Calculated properties

double perovskite Ba2ScNbO6
functional: DFT-r2SCAN
energy of the self-trapped hole level above the valence band maximum: 1.27 eV
self-trapped hole (STH) binding energy: 0.33 eV
depth of the self-trapped hole level on O: 1.27 eV

Mg6HfO8 [Fm-3m]
functional: DFT-r2SCAN
energy of the self-trapped hole level above the valence band maximum: 1.40 eV
self-trapped hole (STH) binding energy: 0.551 eV

Ag2MoO4 [P-1]
functional: DFT-r2SCAN
energy of the self-trapped hole level above the valence band maximum: 0.48 eV
self-trapped hole (STH) binding energy: 0.184 eV

Dy2O3 [P-3m1]
functional: DFT-r2SCAN
energy of the self-trapped hole level above the valence band maximum: 1.31 eV
self-trapped hole (STH) binding energy: 0.34 eV

La2Ti2SiO9 [C2/m]
functional: DFT-r2SCAN
energy of the self-trapped hole level above the valence band maximum: 2.03 eV
self-trapped hole (STH) binding energy: 0.753 eV

In6TeO12 [R-3]
functional: DFT-r2SCAN
energy of the self-trapped hole level above the valence band maximum: 1.18 eV
self-trapped hole (STH) binding energy: 0.43 eV
depth of the self-trapped hole level on O: 1.18 eV

YBi3O6 [R-3]
functional: DFT-r2SCAN
energy of the self-trapped hole level above the valence band maximum: 1.37 eV
self-trapped hole (STH) binding energy: 0.539 eV

Mg6TiO8 [Fm-3m]
functional: DFT-r2SCAN
energy of the self-trapped hole level above the valence band maximum: 1.94 eV
self-trapped hole (STH) binding energy: 0.579 eV

ErO(NO3) [Aem2]
functional: r²SCAN+rVV10
energy of the self-trapped hole level above the valence band maximum: 2.23 eV
self-trapped hole (STH) binding energy: 0.75 eV

K6BaBr8 [Fm-3m]
functional: r²SCAN+rVV10
energy of the self-trapped hole level above the valence band maximum: 2.48 eV
self-trapped hole (STH) binding energy: 0.82 eV
hole polaron migration barrier: 0.303 eV

Li2CaSiO4 (lithium calcium silicate) [I-42m]
functional: DFT-r2SCAN
energy of the self-trapped hole level above the valence band maximum: 2.28 eV
self-trapped hole (STH) binding energy: 0.729 eV

benitoite-type BaSnSi3O9
functional: DFT-r2SCAN
energy of the self-trapped hole level above the valence band maximum: 2.05 eV
self-trapped hole (STH) binding energy: 0.736 eV

Y6WO12 [R-3]
functional: DFT-r2SCAN
energy of the self-trapped hole level above the valence band maximum: 1.98 eV
self-trapped hole (STH) binding energy: 0.738 eV

Ra2Sc2O5 [Pbam]
functional: DFT-r2SCAN
energy of the self-trapped hole level above the valence band maximum: 1.30 eV
self-trapped hole (STH) binding energy: 0.47 eV

ordered Hf0.875Zr0.125O2 [I-4m2]
functional: DFT-r2SCAN
energy of the self-trapped hole level above the valence band maximum: 2.55 eV
self-trapped hole (STH) binding energy: 0.87 eV

Sr3Al2O6 [I4/mmm]
functional: DFT-r2SCAN
energy of the self-trapped hole level above the valence band maximum: 0.96 eV
self-trapped hole (STH) binding energy: 0.26 eV